Calculated properties

Task: estimate the r²SCAN result for monoclinic Ca₄Zn₃Ga₅ [Pm].
Answer: bare plasma frequency ωpl 3.56 eV, rms Fermi velocity ⟨v_F²⟩^(1/2) 5.42 ×10⁵ m/s, product of resistivity and mean free path 23.2 ×10⁻¹⁶ Ω m², lowest Drude plasma frequency 2.80 eV, maximum plasma frequency 4.45 eV and product of resistivity and electron mean free path along the most favourable axis 14.7 ×10⁻¹⁶ Ω m²

Task: estimate the r²SCAN result for tetragonal YCuIn₂ [I4/mmm].
Answer: bare plasma frequency ωpl 4.81 eV, rms Fermi velocity ⟨v_F²⟩^(1/2) 8.52 ×10⁵ m/s, product of resistivity and mean free path 18.6 ×10⁻¹⁶ Ω m², lowest Drude plasma frequency 3.42 eV, maximum plasma frequency 5.37 eV and product of resistivity and electron mean free path along the most favourable axis 15.3 ×10⁻¹⁶ Ω m²

Q: What does r²SCAN give for trigonal PrAlSi₂ [P3̄m1]?
A: The bare plasma frequency ωpl is 3.81 eV, the rms Fermi velocity ⟨v_F²⟩^(1/2) is 6.75 ×10⁵ m/s, the product of resistivity and mean free path is 25.3 ×10⁻¹⁶ Ω m², the lowest Drude plasma frequency is 1.84 eV, the maximum plasma frequency is 4.48 eV and the product of resistivity and electron mean free path along the most favourable axis is 18.5 ×10⁻¹⁶ Ω m².

Q: What does r²SCAN give for orthorhombic Ti₂Co₂Pt [Cmcm]?
A: The bare plasma frequency ωpl is 3.07 eV, the rms Fermi velocity ⟨v_F²⟩^(1/2) is 3.45 ×10⁵ m/s, the product of resistivity and mean free path is 20.2 ×10⁻¹⁶ Ω m², the lowest Drude plasma frequency is 1.07 eV, the maximum plasma frequency is 3.88 eV and the product of resistivity and electron mean free path along the most favourable axis is 12.7 ×10⁻¹⁶ Ω m².

Q: What does r²SCAN give for rhombohedral SrNi₂RhGa₄ [R3̄m]?
A: The bare plasma frequency ωpl is 4.33 eV, the rms Fermi velocity ⟨v_F²⟩^(1/2) is 5.45 ×10⁵ m/s, the product of resistivity and mean free path is 15.2 ×10⁻¹⁶ Ω m², the lowest Drude plasma frequency is 2.08 eV, the maximum plasma frequency is 5.10 eV and the product of resistivity and electron mean free path along the most favourable axis is 11.4 ×10⁻¹⁶ Ω m².

Q: What does r²SCAN give for monoclinic Y₄Pd₂Ga₅ [P2/m]?
A: The bare plasma frequency ωpl is 3.97 eV, the rms Fermi velocity ⟨v_F²⟩^(1/2) is 4.98 ×10⁵ m/s, the product of resistivity and mean free path is 16.7 ×10⁻¹⁶ Ω m², the lowest Drude plasma frequency is 2.99 eV, the maximum plasma frequency is 5.09 eV and the product of resistivity and electron mean free path along the most favourable axis is 10.8 ×10⁻¹⁶ Ω m².

Task: estimate the r²SCAN+rVV10 result for monoclinic AgSeO₃ [P2₁/m].
Answer: bare plasma frequency ωpl 3.06 eV, rms Fermi velocity ⟨v_F²⟩^(1/2) 3.83 ×10⁵ m/s, product of resistivity and mean free path 24.1 ×10⁻¹⁶ Ω m², lowest Drude plasma frequency 0.38 eV, maximum plasma frequency 5.20 eV and product of resistivity and electron mean free path along the most favourable axis 8.47 ×10⁻¹⁶ Ω m²

Task: estimate the r²SCAN result for tetragonal LaPd₂PtSi [P4mm].
Answer: bare plasma frequency ωpl 4.32 eV, rms Fermi velocity ⟨v_F²⟩^(1/2) 5.08 ×10⁵ m/s, product of resistivity and mean free path 15.2 ×10⁻¹⁶ Ω m², lowest Drude plasma frequency 3.58 eV, maximum plasma frequency 5.49 eV and product of resistivity and electron mean free path along the most favourable axis 9.73 ×10⁻¹⁶ Ω m²